rMS-RPBEl run on 1T-SiTe2 [P-3m1], Mn substituting for Si, 1 in 9 finished: spin polarization near EF = 0.07 %, largest single-site spin moment (m_max) = 3.142 μB
LDA run on MnCo2Sn [Fm-3m], Fe substituting for Co, 1 in 16 (remark: doubtful: the average over energy may be far from the value at the Fermi level itself, and can even change the other way) finished: spin polarization near EF = 32.53 %
TASK run on CrSi₄P₄ [P1, no. 1] (remark: doubtful: the average over energy may be far from the value at the Fermi level itself, and can even change the other way) finished: spin polarization near EF = -96.27 %
r²SCAN run on Heusler FeCo₂Si (remark: doubtful) finished: spin polarization near EF = -20.57 %